First-principles data

Formula  Symmetry  System  Method  Result
rhombohedral Al₂CS  R3m, no. 160  -  PBEsol  lowest optical phonon at the zone centre (negative if imaginary) 143.4 cm⁻¹
tetragonal barium vanadium oxide Ba₃V₂O₇  I4/mmm, no. 139  -  SevenNet-0 (machine-learned potential)  lowest optical phonon at the zone centre (negative if imaginary) 45.80 cm⁻¹
orthorhombic ZrGeO₄ (zirconium germanate)  Cmmm, no. 65  under 1.5 GPa  PBEsol  lowest optical phonon at the zone centre (negative if imaginary) 116.9 cm⁻¹; mean electronic relative permittivity 4.917
tetragonal strontium titanium niobium oxide Sr₂TiNbO₆  P4/mmm, no. 123  +3% biaxial strain parallel to (001), zero out-of-plane strain  r²SCAN  lowest optical phonon at the zone centre (negative if imaginary) 58.84 cm⁻¹